We ran LDA on Mg2Zn3O5 [Imm2] (biaxially strained by +0.5% in the (001) plane) and found that its computed min. direct gap is 1.597 eV. Experiment gives Zn0.6Mg0.4O (alloy, wurtzite, P63mc) an optical gap of 4.35 eV (film, 298 K, approximate, excitonic absorption edge, barrier layers, optical transmittance).
We ran PET-OMAD-S (machine-learned potential) on ReSeO6 [P6/mmm] and found that its lowest optical-branch frequency at the BZ center (negative for an imaginary mode) is -274.7 cm-1.
We ran GLLB-SC on BaSrHf2O6 [P4/mmm] (+1% uniaxial deformation along [110]) and found that its computed energy gap is 6.63 eV.
When CaZrAg2Pb2 [P-62m] (pressurized to 6 GPa) is calculated with r²SCAN, the computed energy gap is 0.00 eV.